Ag$_{47}$InS$_{24}$ (P2/m, monoclinic) by r2SCANh → computed band gap 1.74 eV
LiBa2ScSi2 (P-4m2) by r2SCAN+rVV10 → computed band gap 0.00 eV
Al$_{2}$Te$_{3}$ (P3$_{1}$, trigonal) by HSE06 → computed band gap 2.13 eV; vs experiment: Al2Te3 (phase not stated): band gap 2.5 eV
Cd$_{12}$Zn$_{3}$InNTe$_{15}$ (R3m, rhombohedral) by HSE06 → computed band gap 1.16 eV
La$_{3}$YO$_{3}$(O$_{2}$)$_{3}$ (P$\bar{1}$, triclinic) by HSE06 → computed band gap 5.09 eV
CsGdF$_{4}$ (Pnma, orthorhombic) by r²SCAN → computed band gap 6.04 eV
SiTeO5 (C2/c) by HSE06 → computed band gap 4.21 eV
Na$_{3}$LiMg$_{2}$Zn$_{2}$F$_{12}$ (I4$_{1}$/acd, tetragonal) by HSE06 → computed band gap 7.26 eV
MgBe$_{3}$Te$_{2}$Se$_{2}$ (Pmn2$_{1}$, orthorhombic) by r²SCAN → computed band gap 3.00 eV
Ag$_{20}$Bi$_{3}$TcOF$_{31}$ (Cm, monoclinic) by r²SCAN → computed band gap 1.19 eV
Li$_{2}$Zn$_{3}$SnS$_{6}$ (P$\bar{4}$2$_{1}$m, tetragonal) by r²SCAN → computed band gap 2.32 eV
ThNH (P4/nmm, tetragonal) by HSE06 → computed band gap 2.59 eV
Lu$_{2}$O$_{2}$Se (I4/mmm, tetragonal) by r2SCAN+rVV10 → computed band gap 2.26 eV
Cu$_{23}$ZnAs$_{7}$PoS$_{32}$ (Cm, monoclinic) by HSE06 → computed band gap 1.18 eV
BeAl$_{2}$C$_{2}$ (P6$_{3}$/mmc, hexagonal) by HSE06 with spin-orbit coupling → computed band gap 0.65 eV
AuI (Cmcm, orthorhombic) by rev-vdW-DF2 → computed band gap 0.09 eV
RbAlTiO$_{4}$ (Pna2$_{1}$, orthorhombic) by HSE06 → computed band gap 6.15 eV
Li$_{2}$GdSiN$_{3}$ (C2/m, monoclinic) by HSE06 → computed band gap 3.30 eV
V$_{2}$Mo$_{3}$Te$_{10}$ (C2/m, monoclinic) by r2SCAN+D4 → computed band gap 0.00 eV
Al$_{7}$Ge$_{13}$Si$_{4}$Te$_{8}$ (P3m1, trigonal) by optB86b-vdW → computed band gap 0.00 eV
Rb$_{6}$Cr$_{2}$Se$_{7}$ (C2, monoclinic) by HSE06 → computed band gap 1.23 eV
CaMg$_{7}$Si$_{8}$As$_{16}$ (P1, triclinic) by r²SCAN → computed band gap 1.78 eV
Ba$_{5}$Sn$_{2}$O$_{9}$ (C2, monoclinic) by HSE06 → computed band gap 4.31 eV
BiMgSbO$_{6}$ (P4$_{2}$nm, tetragonal) by HSE06 → computed band gap 1.96 eV